Simulation summary

Calculations on thallium bismuth oxide (TlBiO2) (P2/c) with r²SCAN+rVV10 yield a net moment of 0.00 μB per atom.

With VASP (PBE, half hole), we obtain for the CH2-bridged dimer H–Si(O)(O)–CH2–Si–CH3 a Si 2p shift of the left atom of 2.70 eV and a Si 2p shift of the right atom of 0.71 eV.

Calculations on Zr2RuPtAs2 (P21/m) with GGA-PBEsol yield a net moment of 0.00 μB per atom.

Calculations on 1500 °C-grown diamond (C) B-doped to 10^18.5 cm⁻³ with VASP (PBEsol) yield a log10 of the holes per cm³ of 17.19 and a supersaturation of -1.12 eV.

Calculations on elpasolite Cs2LiLaCl6 (Fm-3m) with HSE06 hybrid DFT yield a theoretical band gap of 6.32 eV.

With r2SCAN meta-GGA, we obtain for the (112) surface plane of nickel platinum silicide (NiPtSi) (Pnma) (spin-unpolarized) a work function of 5.09 eV.

Calculations on intermetallic LaPd2 (P6/mmm) with GGA-PBE yield a volume of 22.9 Å³ per atom.

With HSE06 hybrid DFT, we obtain for sodium barium phosphide (NaBaP) (P-62m) a theoretical least direct gap of 1.55 eV.

With rev-vdW-DF2, we obtain for WO2I2 (I4/mmm) an energy of formation of -1.32 eV per atom.

With r2SCAN meta-GGA, we obtain for sodium uranium arsenide (Na2UAs2) (P-3m1) an energy of formation of -0.81 eV per atom.

Calculations on a 3 × 10¹⁶ cm⁻³ doped, 1.06 µm thick GaAs layer with GGA-PBEsol yield an energy above the binaries of 0.0 meV per atom.

With RPBE, we obtain for the (112) surface plane of intermetallic Rh2HfSn (I4/mmm) an adsorption energy of C by RPBE of 3.10 eV.

Calculations on the (11-20) surface plane of intermetallic La3Mg3Ni2Ag (P-62m) (spin-unpolarized) with r2SCAN meta-GGA yield a surface energy of 0.87 J/m².

With VASP (PBEsol with hybrid band edges), we obtain for ZnO:Li ([Li] = 10^16.3 cm⁻³, growth temperature 600 °C, anion share 1) a Fermi level at 300 K of 0.565 eV, an acceptor level of 0.400 eV, a log10 of the solubility per cm³ of 19.23 and a supersaturation of -0.393 eV.

With HSE06 hybrid DFT, we obtain for ThNI (P4/nmm) a theoretical least direct gap of 3.65 eV.

With r2SCAN meta-GGA, we obtain for intermetallic LaRhIn2 (Cmcm) a net moment of 0.00 μB per atom.

With r2SCAN meta-GGA, we obtain for LaPd2B2C (I4/mmm) a density of 7.93 g/cm³, an energy above competing phases of 29 meV/atom, a cohesive energy of 5.93 eV/atom and a states at Fermi level of 0.32 per eV per atom.

With effective-mass theory with HSE06 parameters and dopant level, in ionisation statistics, we obtain for Si with 3×10¹³ cm⁻³ Ga at +0.32% strain a freeze-out temperature of 58.1 K.

Calculations on BaPoO3 (R-3) with r2SCAN meta-GGA yield a theoretical band gap of 3.38 eV.

With r2SCAN meta-GGA, we obtain for ordered IrIn0.2Ga0.8 (P4/mmm) an energy of formation of -0.39 eV per atom.

With r2SCAN meta-GGA, we obtain for rhodium iridium oxide (RhIrO3) (P21/c) a net moment of 0.00 μB per atom.

Calculations on Sr2TeCl2 (P-3m1) with GW (G0W0@r²SCAN) yield a theoretical band gap of 5.02 eV.

Calculations on the (20-1) surface plane of osmium germanide (OsGe2) (C2/m) with r²SCAN+rVV10 yield a work function of 4.96 eV.

Calculations on silver magnesium indium telluride (AgMg2InTe4) (Pc) with r2SCAN meta-GGA yield a volume of 34.0 Å³ per atom.